Computed values

formula, space group, method, result
Sc2PdGa3, "P3m1, No. 156", PET-MAD-S 1.6 (machine-learned potential), c44 57.07 GPa; Poisson's ratio νH in the Hill approximation 0.280; longitudinal sound speed in the polycrystalline material 4.909 km/s; transverse acoustic velocity vT in polycrystalline form 2.714 km/s; elastic-constant Debye temperature TD 343.5 K
InSiP, "R3m, No. 160", MACE-MPA-0 (machine-learned potential), c44 24.64 GPa; Poisson's ratio νH in the Hill approximation 0.314; Vickers hardness (empirical model) 4.300 GPa; longitudinal sound speed in the polycrystalline material 5.192 km/s; transverse acoustic velocity vT in polycrystalline form 2.704 km/s; elastic-constant Debye temperature TD 309.3 K
BaMg2Sb2O8, R-3, PET-OMat-S+D3(BJ) (machine-learned potential), c44 40.90 GPa; Poisson's ratio νH in the Hill approximation 0.215; longitudinal sound speed in the polycrystalline material 4.550 km/s; transverse acoustic velocity vT in polycrystalline form 2.743 km/s; elastic-constant Debye temperature TD 372.5 K
Zr4NiPd, "P4/mmm, No. 123", EAM (force field), c44 65.97 GPa; Poisson's ratio νH in the Hill approximation 0.370; longitudinal sound speed in the polycrystalline material 4.670 km/s; transverse acoustic velocity vT in polycrystalline form 2.123 km/s; elastic-constant Debye temperature TD 264.7 K